trigonal VWS2Se2 (P3m1), Nb incorporated on the W sublattice (Nb_W), on 1 of 4 sublattice sites by optB88-vdW => mean density of states in a window of roughly ±0.4 eV centred on E_F 0.437 states/eV per atom, spin polarization around the Fermi energy -16.95 %, total magnetization of the cell 3.105 μ_B, max. atomic spin moment m_s 0.737 μ_B
trigonal TaSiC2 (P3m1) by DFT (PBE) => mean density of states in a window of roughly ±0.4 eV centred on E_F 0.285 states/eV per atom
monoclinic Ti3LaSi4 (Pm), neutral Si vacancy (V_Si) (site 3 of 4), 32-atom host supercell by DFT-LDA => mean density of states in a window of roughly ±0.4 eV centred on E_F 0.729 states/eV per atom
HfTa4C5 (C2/m) by DFT (PBEsol) => mean density of states in a window of roughly ±0.4 eV centred on E_F 0.283 states/eV per atom
rhombohedral Zr2CN (R-3m) by r2SCAN+SOC => mean density of states in a window of roughly ±0.4 eV centred on E_F 0.258 states/eV per atom
monoclinic MoNb3S4Se4 (Pm) by DFT-LDA (remark: doubtful) => mean density of states in a window of roughly ±0.4 eV centred on E_F 0.580 states/eV per atom
monoclinic Nb2Si3C5 (Cm), neutral Si vacancy (V_Si) (site 1 of 2), 30-atom host supercell by DFT (PBEsol) => mean density of states in a window of roughly ±0.4 eV centred on E_F 0.288 states/eV per atom
orthorhombic SnSi3C2Ge2 (Pmm2), Sb incorporated on the Ge sublattice (Sb_Ge) (2-fold site), (001) biaxial strain ε_∥ = +3% (ordered-cell indexing), 1 of 8 sublattice sites by DFT-LDA => mean density of states in a window of roughly ±0.4 eV centred on E_F 0.227 states/eV per atom
monoclinic carborundum (SiC) (Pm) by r2SCAN meta-GGA => mean density of states in a window of roughly ±0.4 eV centred on E_F 0.102 states/eV per atom
tetragonal Ti2BaAs2O (P4/mmm), neutral interstitial As (As_i), 24-atom host supercell by r2SCAN meta-GGA => mean density of states in a window of roughly ±0.4 eV centred on E_F 0.450 states/eV per atom
trigonal GaInNAs (P3m1), neutral interstitial Cu (Cu_i), 36-atom host supercell by r2SCAN meta-GGA => mean density of states in a window of roughly ±0.4 eV centred on E_F 0.065 states/eV per atom
monoclinic Al5Ni3 (C2/m), neutral Ni vacancy (V_Ni) (site 1 of 2), 32-atom host supercell by DFT-LDA => mean density of states in a window of roughly ±0.4 eV centred on E_F 0.423 states/eV per atom
AlB2-type titanium diboride by DFT-LDA => mean density of states in a window of roughly ±0.4 eV centred on E_F 0.131 states/eV per atom
CoCuAl2 (Cmmm), Li substituting for Cu (next to 6 Al and 4 Co), 1 in 9 by DFT-LDA (remark: doubtful) => mean density of states in a window of roughly ±0.4 eV centred on E_F 0.623 states/eV per atom
monoclinic Al2Hf6CN (C2/m) by DFT (PBE) => mean density of states in a window of roughly ±0.4 eV centred on E_F 0.540 states/eV per atom
PdHf2 (Fm-3m), neutral Pd vacancy, 24-atom cell by DFT (PBE) => mean density of states in a window of roughly ±0.4 eV centred on E_F 1.351 states/eV per atom
trigonal NbTaN (P31m), As incorporated on the N sublattice (As_N) (site 1 of 2), on 1 of 9 sublattice sites by SCAN => mean density of states in a window of roughly ±0.4 eV centred on E_F 0.416 states/eV per atom
Si5C3Ge2 (Imm2), Ga substituting for Si (site 3 of 3), 10% Ga by DFT (PBEsol) (remark: doubtful) => mean density of states in a window of roughly ±0.4 eV centred on E_F 0.118 states/eV per atom
HfZr2CN2 (P3m1), P substituting for N (next to 3 Hf and 3 Zr), 1 in 8 by r2SCAN meta-GGA => mean density of states in a window of roughly ±0.4 eV centred on E_F 0.286 states/eV per atom
trigonal Mo2Nb3TiC3 (P3m1) by LAK => mean density of states in a window of roughly ±0.4 eV centred on E_F 0.480 states/eV per atom
hexagonal manganese diboride (MnB2) (P6/mmm) by r2SCAN meta-GGA => mean density of states in a window of roughly ±0.4 eV centred on E_F 0.137 states/eV per atom, max. atomic spin moment m_s 2.797 μ_B [experimental value: ordered moment = 2.6 μB (for Mn, 77 K)]
rhombohedral NiCo3Si4 (R3) by DFT-LDA => mean density of states in a window of roughly ±0.4 eV centred on E_F 0.342 states/eV per atom
orthorhombic ReMo2TiS8 (Pmm2) by r2SCAN meta-GGA => mean density of states in a window of roughly ±0.4 eV centred on E_F 0.398 states/eV per atom
trigonal Co3Ti3Ge2Si (P3), Sb incorporated on the Ge sublattice (Sb_Ge) (next to 3 Co and 6 Ti), on 1 of 6 sublattice sites by DFT (PBEsol) => mean density of states in a window of roughly ±0.4 eV centred on E_F 0.768 states/eV per atom